Sc2Os3Al (space group P63/mmc); linear response in r2SCAN; electron-phonon coupling constant λ (r2SCAN) 1.04
Ti4SiC3 MAX phase; linear response in r2SCAN; electron-phonon coupling constant λ (r2SCAN) 0.49
Mo3As2Te2 (space group R3m); linear response in r2SCAN; electron-phonon coupling constant λ (r2SCAN) 0.41
RaThAuHgPb2 (space group P3m1); linear response in r2SCAN; electron-phonon coupling constant λ (r2SCAN) 0.33